When a (11-20)-oriented surface of rhombohedral Bi1 K1 Se1 Te1 [R3m, rhombohedral] (slab thickness = 8.7 Å) is calculated with hybrid DFT (HSE06), the calculated energy gap is 2.23 eV.
We ran DFT (r2SCAN) on RaSr2S3 [P-3m1] and found that its calculated energy gap is 2.74 eV.
We ran hybrid DFT (HSE06) on a (110)-oriented film of Nb1 Pd3 Zr4 (approximately 7 Å thick, with Ag on the outermost Pd sites) and found that its calculated energy gap is 0.00 eV.
We ran AM05 on orthorhombic Al3 As2 Ga1 P2 [Amm2, orthorhombic] and found that its calculated energy gap is 1.21 eV.
We ran hybrid DFT (HSE06) on the (100) surface of Sc2CoSi2 [P4/mbm] (15.2 Å film) and found that its calculated energy gap is 0.00 eV.
When tetragonal Co1 Fe2 Pd3 [P4/mmm, tetragonal] is calculated with hybrid DFT (HSE06), the calculated energy gap is 0.00 eV.
We ran hybrid DFT (HSE06) on a (100)-oriented surface of tetragonal As2 Cu1 Pt1 Sr1 [P4/nmm, tetragonal] (slab thickness = 8.7 Å) and found that its calculated energy gap is 0.00 eV.
We ran GW (G₀W₀@r2SCAN) on a (110)-oriented surface of orthorhombic As2 Ga1 In1 [Pmc2_1, orthorhombic] (slab thickness = 3.6 Å) and found that its calculated energy gap is 3.05 eV. Measurements on bulk Ga0.5In0.5As (alloy, F-43m) find a band gap of 0.75 eV.
We ran DFT (PBEsol) on a (010)-oriented surface of orthorhombic Np1 Pt1 [Cmcm, orthorhombic] (slab thickness = 5.1 Å) and found that its calculated energy gap is 0.00 eV.
We ran DFT-LDA on monoclinic Nb2 S4 Se4 Sn1 Ti1 [C2/m, monoclinic] and found that its calculated energy gap is 0.00 eV.
We ran hybrid DFT (HSE06) on the (110) surface of Y5PtTe4 [I4/mmm] (11.9 Å film) and found that its calculated energy gap is 0.00 eV.
We ran BLYP on hexagonal Ca1 Hg2 [P6/mmm, hexagonal] and found that its calculated energy gap is 0.00 eV.
When theta-CuGa2 [P4/mmm] is calculated with DFT (r2SCAN), the calculated energy gap is 0.00 eV.
We ran WC on a (010)-oriented surface of orthorhombic Al3 Hf1 Ni1 Rh2 Zr2 [Amm2, orthorhombic] (slab thickness = 12.1 Å) and found that its calculated energy gap is 0.00 eV.
We ran GAM on a (10-11)-oriented surface of rhombohedral Mo4 V1 W8 [R-3m, rhombohedral] (slab thickness = 11.4 Å) and found that its calculated energy gap is 0.00 eV.
We ran DFT (PBEsol) on a (110)-oriented surface of tetragonal Cr4 V5 [I4/mmm, tetragonal] (slab thickness = 12.3 Å) and found that its calculated energy gap is 0.00 eV.
We ran r2SCAN+rVV10 on monoclinic Bi1 Sb1 Se1 Te2 [Cm, monoclinic] and found that its calculated energy gap is 0.64 eV.
When a (0001)-oriented surface of rhombohedral Al1 P3 [R-3m, rhombohedral] (slab thickness = 9.1 Å) is calculated with hybrid DFT (HSE06), the calculated energy gap is 1.04 eV.
When a (11-20)-oriented surface of trigonal Ge1 O6 Sr1 Te1 [P312, trigonal] (slab thickness = 7.6 Å) is calculated with DFT (PBEsol), the calculated energy gap is 1.52 eV.
When a (11-20)-oriented surface of WC-type hafnium monosulfide (slab thickness = 11.7 Å) is calculated with hybrid DFT (HSE06), the calculated energy gap is 0.00 eV.
When a (110)-oriented film of Ba2 Zn1 (thickness: approx. 12 Å) is calculated with DFT-LDA, the calculated energy gap is 0.00 eV.
We ran DFT (r2SCAN) on a (110)-oriented surface of monoclinic Al1 Mo6 Ti2 [C2/m, monoclinic] (slab thickness = 8.3 Å) and found that its calculated energy gap is 0.00 eV.
When the (111) surface of Pt [Fm-3m] (9.0 Å film) is calculated with hybrid DFT (HSE06), the calculated energy gap is 0.00 eV. In experiments on bulk Pt (Fm-3m), the band gap is 0 eV (a metal, no gap).
We ran SCAN+rVV10 on tetragonal Cr2 Mo1 N4 Nb2 W3 [I4mm, tetragonal] and found that its calculated energy gap is 0.00 eV.
When tetragonal Al1 Cs2 F4 H1 [P4/mmm, tetragonal] is calculated with M05-2X, the calculated energy gap is 7.92 eV.
When a (11-20)-oriented surface of rhombohedral La2 O6 V1 Zn1 [R-3, rhombohedral] (slab thickness = 11.1 Å) is calculated with hybrid DFT (HSE06), the calculated energy gap is 2.44 eV.
When In2Sb2TeS5 [Cm] is calculated with r2SCAN+D3(BJ), the calculated energy gap is 0.87 eV.
When monoclinic Al4 As6 Bi1 Ga4 Sb1 [Pm, monoclinic] is calculated with OFR2, the calculated energy gap is 0.00 eV.
We ran HISS on a (001)-oriented film of Ca1 Mg1 S2 (thickness ≈ 8 Å, indices referred to the ordered cell, Mn substituted for the outermost Mg) and found that its calculated energy gap is 3.77 eV.
We ran DFT (PBEsol) on a (010)-oriented film of Hg1 Mg1 S2 (~9 Å thick, indexed on the ordered crystal's axes) and found that its calculated energy gap is 1.45 eV.
When a (010)-oriented surface of orthorhombic Fe1 P1 Re1 [Pnma, orthorhombic] (slab thickness = 3.7 Å) is calculated with hybrid DFT (HSE06), the calculated energy gap is 0.00 eV.
When a (100)-oriented surface of orthorhombic Ag3 Pd1 [Pmmn, orthorhombic] (slab thickness = 11.6 Å) is calculated with r2SCAN+SOC, the calculated energy gap is 0.00 eV.